Formula & Space group & experiment & Method & Remark & Result \\
\hline
MoRhP & Pnma, orthorhombic & - & r²SCAN & - & formation enthalpy -0.64 eV atom⁻¹ \\
RbCu$_2$TaTe$_4$ & Ama2, orthorhombic & - & r²SCAN+rVV10 & - & magnetization M 0.00 μB per atom \\
Ba2MoO4 & I4/mmm & - & r²SCAN+U & - & current spin polarization along the optimal direction 0.0 %; maximal altermagnetic spin-splitting energy 0.00 eV; mean altermagnetic spin-splitting energy ⟨ΔE⟩ 0.000 eV; E(lowest non-altermagnetic order) − E(lowest altermagnetic order) -1.3 meV per magnetic atom \\
EuMoCN & R3m & - & GGA-PBE & - & shear elastic modulus 113 GPa; E-modulus 282 GPa \\
RbScHfO$_4$ & P2$_1$/m, monoclinic & - & HSE & - & theoretical electronic band gap 5.75 eV \\
K$_2$Tl$_2$Al$_3$F$_{13}$ & P2$_1$/m, monoclinic & - & a learned potential, on a structure that the potential relaxed and DFT didn't & - & mean atomic volume of the structure optimised with a machine-learned potential and not with DFT 15.08 Å^3/atom; ΔE$_f$ with both energy and relaxation from an ML potential instead of DFT -3.355 eV atom⁻¹; machine-learned force field energy above the hull of competing phases (MLFF-optimised geometry, not optimised by DFT) 14 meV atom⁻¹ \\
iron oxybromide & Pmmn, orthorhombic & - & r²SCAN+U & - & magnetization M 0.00 μB per atom \\
ZrNi2Si2 & I4/mmm & - & GGA-PBE & - & B$_0$ 171 GPa \\
Ca2VO4 & Pnma & - & r²SCAN+U & the magnetic order is undecided & largest atomic magnetic moment 0.72 Bohr magnetons; magnetisation μ$_{0M}$ 0.00 T; energy gain of the FM state over the most stable alternative spin configuration -1 meV per magnetic atom \\
Ir$_2$SiS$_3$ & P2$_1$, monoclinic & - & r²SCAN+rVV10 & - & D$_{calc}$ 9.18 g/cc; E$_{hull}$ (compound itself excluded from the hull) 0 meV atom⁻¹; crystal binding energy relative to isolated atoms 5.50 eV atom⁻¹ \\
CoRe2O8 & P-3m1 & CoRe2O8 (phase not stated): density 5.33 g/cm³ & r²SCAN+U & - & D$_{calc}$ 5.18 g/cc; E$_{hull}$ (compound itself excluded from the hull) -104 meV atom⁻¹ \\
FeRhS4 & P21/c & - & r²SCAN & - & magnetization M 0.14 μB per atom \\
Ac$_2$NiAlO$_6$ & I4/mmm, tetragonal & - & r²SCAN+U & - & theoretical electronic band gap 0.21 eV \\
CsMnScSe3 & Cmcm & - & HSE & - & theoretical minimum vertical gap between the valence and conduction bands 2.56 eV \\
KMgP & P4/nmm, tetragonal & - & r²SCAN+rVV10 & - & magnetization M 0.00 μB per atom \\
V$_3$WMn$_8$Al$_2$Si$_2$ & P4/mmm, tetragonal & - & GGA-PBEsol & - & B$_0$ 249 GPa \\
Pb$_2$ThKrO$_4$ & P4/mmm, tetragonal & - & r²SCAN+rVV10 & - & magnetization M 0.00 μB per atom \\
Fe$_2$Mo$_3$N$_6$ & P6$_3$/mcm, hexagonal & - & r²SCAN & - & D$_{calc}$ 7.15 g/cc; E$_{hull}$ (compound itself excluded from the hull) 21 meV atom⁻¹; crystal binding energy relative to isolated atoms 5.40 eV atom⁻¹; D(E$_F$) 0.04 per eV per atom \\
AgRuF$_8$ & P$\bar{1}$, triclinic & - & GGA-PBE & - & largest atomic magnetic moment 1.40 Bohr magnetons; magnetisation μ$_{0M}$ 0.00 T; energy gain of the FM state over the most stable alternative spin configuration -15 meV per magnetic atom \\
Pb3O4 & C2/m & Pb3O4 (minium, P42/mbc): density 8.92 g/cm³; Pb3O4 (tetragonal, P42/mbc): cohesive energy 3.3927 eV per atom (0 K) & r²SCAN+rVV10 & - & D$_{calc}$ 9.60 g/cc; crystal binding energy relative to isolated atoms 4.13 eV atom⁻¹ \\
ordered Hg$_{0.5}$Cd$_{0.5}$Te & P2$_1$2$_1$2$_1$, orthorhombic & - & r²SCAN+rVV10 & - & magnetization M 0.00 μB per atom \\
Ce4AuN4Br3 & P4mm & - & r²SCAN & - & theoretical electronic band gap 1.38 eV \\
disulfur dinitride & P2$_1$/c, monoclinic & density 2.24 g/cm³ (monoclinic, 291 K) & r²SCAN & - & D$_{calc}$ 2.17 g/cc; E$_{hull}$ (compound itself excluded from the hull) 740 meV atom⁻¹; crystal binding energy relative to isolated atoms 3.14 eV atom⁻¹ \\
LaSeCl & P6$_3$/mmc, hexagonal & - & HSEsol & - & theoretical minimum vertical gap between the valence and conduction bands 2.36 eV; D$_{calc}$ 5.79 g/cc; E$_{hull}$ (compound itself excluded from the hull) 209 meV atom⁻¹ \\
KMgAlH$_6$ & P312, trigonal & - & HSE & - & theoretical minimum vertical gap between the valence and conduction bands 4.16 eV; D$_{calc}$ 1.35 g/cc; E$_{hull}$ (compound itself excluded from the hull) 15 meV atom⁻¹ \\
Ca$_2$SbSeI$_5$ & C2/m, monoclinic & - & r²SCAN+rVV10 & - & atomic volume 38.2 Å^3/atom \\
Rb$_2$CuSb & Cmcm, orthorhombic & - & r²SCAN & - & magnetization M 0.00 μB per atom \\
TlMnIO$_6$ & P312, trigonal & - & r²SCAN & - & atomic volume 15.4 Å^3/atom \\
Cr4B6O15 & P21 & - & r²SCAN+U & - & theoretical electronic band gap 3.53 eV \\
Tl2SiS3 & C2/m & Tl2SiS3 (P-1): band gap 2.6 eV; Tl2SiS3 (triclinic, P-1): density 5.57 g/cm³ (calculated from lattice parameters, X-ray) & r²SCANh & - & theoretical minimum vertical gap between the valence and conduction bands 2.83 eV; theoretical fundamental gap including spin–orbit effects 2.64 eV; D$_{calc}$ 5.42 g/cc; E$_{hull}$ (compound itself excluded from the hull) -6 meV atom⁻¹ \\
sodium holmium fluoride & P3, trigonal & - & HSE & 4f moments left out & magnetization M 0.00 μB per atom \\
LuMnNi$_4$ & F$\bar{4}$3m, cubic & - & r²SCAN & - & largest atomic magnetic moment 4.08 Bohr magnetons; magnetisation μ$_{0M}$ 0.80 T; modulus of the electron spin polarization P(E$_F$) 72 %; energy gain of the FM state over the most stable alternative spin configuration 30 meV per magnetic atom \\